Simulation summary

Formula, Space group, Case, Functional, Average nearest-neighbor outward relaxation at the defect site [Å], Maximum host-atom displacement [Å]
Ru2Co2CuAl5, #123, "neutral point defect Ru_Al (next to 6 Al, 4 Cu and 4 Ru), supercell of 40 atoms", DFT-r2SCAN, 0.024, 0.131